compound	space group	functional	remark	formation energy [eV per atom]
scandium zirconium fluoride (ScZrF6)	#225	SCAN	doubtful: it includes the strain energy of another functional's geometry	-3.94
Sr2Y2NaAgSe6	#38	MACE-MPA-0 (machine-learned potential)	-	-1.59
ZrAuGa intermetallic	#12	DFT-HSE06	-	-0.62
cesium bismuth oxide (CsBiO2)	#15	DFT-r2SCAN	-	-1.46
SrSbH	#160	PBEsol+D3	-	-0.70
LiTaIrGa	F-43m	PET-OMat-S (machine-learned potential)	-	-0.59
W2NbCN2	#44	DFT-PBEsol	-	-0.50
cesium beryllium arsenide (Cs4BeAs2)	#166	DFT-r2SCAN	-	-0.56